C₃₂H₂₈Br₂CuN₄ (P1̄)
functional: r2SCAN+rVV10
2p orbital population per N atom (occupied states): 3.3
centre of gravity of the occupied N 2p states with respect to the top of the valence band: -5.67 eV
1s orbital population per H atom (occupied states): 0.7
centre of gravity of the occupied H 1s states with respect to the top of the valence band: -6.19 eV
3d orbital population per Cu atom (occupied states): 9.4
centre of gravity of the occupied Cu 3d states with respect to the top of the valence band: -2.46 eV

CdB5O7F3 (Cmc21)
functional: r2SCAN
4d orbital population per Cd atom (occupied states): 10
centre of gravity of the occupied Cd 4d states with respect to the top of the valence band: -5.84 eV
2p orbital population per B atom (occupied states): 1.0
centre of gravity of the occupied B 2p states with respect to the top of the valence band: -5.21 eV
2p orbital population per O atom (occupied states): 4.9
centre of gravity of the occupied O 2p states with respect to the top of the valence band: -3.05 eV

NbFeGe (P4/nmm)
functional: r2SCAN
4d orbital population per Nb atom (occupied states): 4.4
normalized first moment of the occupied Nb 4d projected density of states about EF: -2.52 eV
3d orbital population per Fe atom (occupied states): 6.7
normalized first moment of the occupied Fe 3d projected density of states about EF: -2.95 eV
4s orbital population per Ge atom (occupied states): 1.3
normalized first moment of the occupied Ge 4s projected density of states about EF: -9.92 eV

Y₅Mg (C2/m)
functional: r2SCAN
4d orbital population per Y atom (occupied states): 2.1
normalized first moment of the occupied Y 4d projected density of states about EF: -0.87 eV

Rh₃BSb (P1̄)
functional: r2SCAN
4d orbital population per Rh atom (occupied states): 8.3
normalized first moment of the occupied Rh 4d projected density of states about EF: -2.87 eV
2p orbital population per B atom (occupied states): 2.4
normalized first moment of the occupied B 2p projected density of states about EF: -5.12 eV
5s orbital population per Sb atom (occupied states): 1.5
normalized first moment of the occupied Sb 5s projected density of states about EF: -10.50 eV

NiIr₅Zn₆ (Cmmm)
functional: r2SCAN
3d orbital population per Ni atom (occupied states): 9.0
normalized first moment of the occupied Ni 3d projected density of states about EF: -1.40 eV
5d orbital population per Ir atom (occupied states): 8.5
normalized first moment of the occupied Ir 5d projected density of states about EF: -2.33 eV
3d orbital population per Zn atom (occupied states): 9.9
normalized first moment of the occupied Zn 3d projected density of states about EF: -6.88 eV

C₁₈H₁₈CuN₈O₁₆ (P1̄)
functional: r2SCAN+rVV10
3d orbital population per Cu atom (occupied states): 9.2
centre of gravity of the occupied Cu 3d states with respect to the top of the valence band: -2.01 eV
2p orbital population per C atom (occupied states): 2.5
centre of gravity of the occupied C 2p states with respect to the top of the valence band: -5.31 eV
2p orbital population per O atom (occupied states): 4.4
centre of gravity of the occupied O 2p states with respect to the top of the valence band: -3.84 eV

Ba₂Pd₆InAs (R3̄m)
functional: r2SCAN
5p orbital population per Ba atom (occupied states): 6.0
normalized first moment of the occupied Ba 5p projected density of states about EF: -13.67 eV
4d orbital population per Pd atom (occupied states): 9.5
normalized first moment of the occupied Pd 4d projected density of states about EF: -2.48 eV
5s orbital population per In atom (occupied states): 1.2
normalized first moment of the occupied In 5s projected density of states about EF: -6.04 eV

BiMnWO₆ (Cc)
functional: r2SCAN+U
6s orbital population per Bi atom (occupied states): 1.8
centre of gravity of the occupied Bi 6s states with respect to the top of the valence band: -8.69 eV
6p orbital population per Bi atom (occupied states): 1.2
centre of gravity of the occupied Bi 6p states with respect to the top of the valence band: -4.71 eV
3d orbital population per Mn atom (occupied states): 4.9
centre of gravity of the occupied Mn 3d states with respect to the top of the valence band: -3.70 eV

C₆H₂Cl₃NO₂ (P1̄)
functional: r2SCAN+rVV10
2p orbital population per C atom (occupied states): 2.6
centre of gravity of the occupied C 2p states with respect to the top of the valence band: -4.98 eV
1s orbital population per H atom (occupied states): 0.7
centre of gravity of the occupied H 1s states with respect to the top of the valence band: -5.80 eV
2p orbital population per O atom (occupied states): 4.4
centre of gravity of the occupied O 2p states with respect to the top of the valence band: -3.18 eV

Cs₄Au₃Tl (Pmm2)
functional: r2SCAN
5p orbital population per Cs atom (occupied states): 6.0
normalized first moment of the occupied Cs 5p projected density of states about EF: -10.39 eV
5d orbital population per Au atom (occupied states): 9.9
normalized first moment of the occupied Au 5d projected density of states about EF: -3.92 eV
6s orbital population per Tl atom (occupied states): 1.8
normalized first moment of the occupied Tl 6s projected density of states about EF: -6.62 eV

Y2Zn3Sn3 (Pmmm)
functional: r2SCAN
5p orbital population per Sn atom (occupied states): 3.0
normalized first moment of the occupied Sn 5p projected density of states about EF: -3.13 eV

C₉H₅N₃S (P1̄)
functional: r2SCAN+rVV10
3p orbital population per S atom (occupied states): 3.8
centre of gravity of the occupied S 3p states with respect to the top of the valence band: -3.33 eV

C₁₂H₁₂Cl₄N₁₀Zn (P1̄)
functional: r2SCAN+rVV10
1s orbital population per H atom (occupied states): 0.6
centre of gravity of the occupied H 1s states with respect to the top of the valence band: -6.24 eV
3p orbital population per Cl atom (occupied states): 5.7
centre of gravity of the occupied Cl 3p states with respect to the top of the valence band: -0.83 eV

MgVRh₂ (Fm3̄m)
functional: r2SCAN
3d orbital population per V atom (occupied states): 3.8
normalized first moment of the occupied V 3d projected density of states about EF: -2.29 eV
4d orbital population per Rh atom (occupied states): 8.5
normalized first moment of the occupied Rh 4d projected density of states about EF: -3.09 eV

TiPdAs (Pnma)
functional: r2SCAN
4p orbital population per As atom (occupied states): 3.8
normalized first moment of the occupied As 4p projected density of states about EF: -4.81 eV

Sc₂MgAu₄In (R3̄m)
functional: r2SCAN
5p orbital population per In atom (occupied states): 2.8
normalized first moment of the occupied In 5p projected density of states about EF: -3.32 eV

TiW₂AlC₂ (P6₃/mmc)
functional: r2SCAN
2p orbital population per C atom (occupied states): 3.3
normalized first moment of the occupied C 2p projected density of states about EF: -5.06 eV

GdIn₃ (Pm3̄m)
functional: r2SCAN
5d orbital population per Gd atom (occupied states): 2.5
normalized first moment of the occupied Gd 5d projected density of states about EF: -2.22 eV
4f orbital population per Gd atom (occupied states): 7.0
normalized first moment of the occupied Gd 4f projected density of states about EF: -5.59 eV
5s orbital population per In atom (occupied states): 1.1
normalized first moment of the occupied In 5s projected density of states about EF: -5.45 eV

Ca2Ni4ZnSb3 (P-4m2)
functional: r2SCAN
5p orbital population per Sb atom (occupied states): 4.1
normalized first moment of the occupied Sb 5p projected density of states about EF: -3.68 eV

K₄Be₃O₅ (C2/c)
functional: r2SCAN
3p orbital population per K atom (occupied states): 5.9
centre of gravity of the occupied K 3p states with respect to the top of the valence band: -12.38 eV
2p orbital population per O atom (occupied states): 5.1
centre of gravity of the occupied O 2p states with respect to the top of the valence band: -1.44 eV

Nb2VGa2 (P4/mbm)
functional: r2SCAN
4d orbital population per Nb atom (occupied states): 4.4
normalized first moment of the occupied Nb 4d projected density of states about EF: -1.92 eV
3d orbital population per V atom (occupied states): 3.8
normalized first moment of the occupied V 3d projected density of states about EF: -1.18 eV
4s orbital population per Ga atom (occupied states): 1.0
normalized first moment of the occupied Ga 4s projected density of states about EF: -7.08 eV

PbHg₂O₄ (C2/m)
functional: r2SCAN
6s orbital population per Pb atom (occupied states): 1.0
centre of gravity of the occupied Pb 6s states with respect to the top of the valence band: -6.97 eV
6p orbital population per Pb atom (occupied states): 0.9
centre of gravity of the occupied Pb 6p states with respect to the top of the valence band: -3.45 eV
5d orbital population per Hg atom (occupied states): 9.7
centre of gravity of the occupied Hg 5d states with respect to the top of the valence band: -5.45 eV

Rb2CuScCl6 (Fm-3m)
functional: r2SCAN+rVV10
4p orbital population per Rb atom (occupied states): 6.0
centre of gravity of the occupied Rb 4p states with respect to the top of the valence band: -10.82 eV
3d orbital population per Cu atom (occupied states): 9.8
centre of gravity of the occupied Cu 3d states with respect to the top of the valence band: -0.53 eV
3d orbital population per Sc atom (occupied states): 1.6
3p orbital population per Cl atom (occupied states): 5.6

BaLaON (Pmc2₁)
functional: r2SCAN
2p orbital population per O atom (occupied states): 5.0
centre of gravity of the occupied O 2p states with respect to the top of the valence band: -2.66 eV
2p orbital population per N atom (occupied states): 4.2
centre of gravity of the occupied N 2p states with respect to the top of the valence band: -0.94 eV

MnRhIr4 (C2/m)
functional: r2SCAN
3d orbital population per Mn atom (occupied states): 5.6
normalized first moment of the occupied Mn 3d projected density of states about EF: -2.94 eV
4d orbital population per Rh atom (occupied states): 8.2
normalized first moment of the occupied Rh 4d projected density of states about EF: -3.28 eV
5d orbital population per Ir atom (occupied states): 7.9
normalized first moment of the occupied Ir 5d projected density of states about EF: -3.75 eV

C₂H₇I₃N₂O₂ (P2₁/c)
functional: r2SCAN+rVV10
2p orbital population per C atom (occupied states): 2.0
centre of gravity of the occupied C 2p states with respect to the top of the valence band: -7.06 eV
1s orbital population per H atom (occupied states): 0.5
centre of gravity of the occupied H 1s states with respect to the top of the valence band: -7.97 eV
2p orbital population per O atom (occupied states): 4.6
centre of gravity of the occupied O 2p states with respect to the top of the valence band: -4.37 eV

Sr₂SiS₄ (Pnma)
functional: r2SCAN+rVV10
3p orbital population per Si atom (occupied states): 2.2
3p orbital population per S atom (occupied states): 5.1
centre of gravity of the occupied S 3p states with respect to the top of the valence band: -1.53 eV

Co₂Ni₄Ga₂C (P4/mmm)
functional: r2SCAN
3d orbital population per Co atom (occupied states): 7.8
normalized first moment of the occupied Co 3d projected density of states about EF: -2.11 eV
3d orbital population per Ni atom (occupied states): 8.8
normalized first moment of the occupied Ni 3d projected density of states about EF: -2.03 eV
4s orbital population per Ga atom (occupied states): 1.3
normalized first moment of the occupied Ga 4s projected density of states about EF: -7.59 eV

NaSn₂ (C2/m)
functional: r2SCAN
5s orbital population per Sn atom (occupied states): 1.5
centre of gravity of the occupied Sn 5s states with respect to the top of the valence band: -7.16 eV
5p orbital population per Sn atom (occupied states): 2.8
centre of gravity of the occupied Sn 5p states with respect to the top of the valence band: -2.46 eV

V₃WCr (C2/m)
functional: r2SCAN
3d orbital population per V atom (occupied states): 4.0
normalized first moment of the occupied V 3d projected density of states about EF: -1.41 eV
5d orbital population per W atom (occupied states): 5.0
normalized first moment of the occupied W 5d projected density of states about EF: -2.49 eV
3d orbital population per Cr atom (occupied states): 5.3
normalized first moment of the occupied Cr 3d projected density of states about EF: -1.68 eV

TlHgAuTe₂ (P2/c)
functional: r2SCAN+rVV10
6s orbital population per Tl atom (occupied states): 1.9
normalized first moment of the occupied Tl 6s projected density of states about EF: -5.26 eV
6p orbital population per Tl atom (occupied states): 1.3
5d orbital population per Hg atom (occupied states): 10
normalized first moment of the occupied Hg 5d projected density of states about EF: -7.09 eV
5d orbital population per Au atom (occupied states): 9.7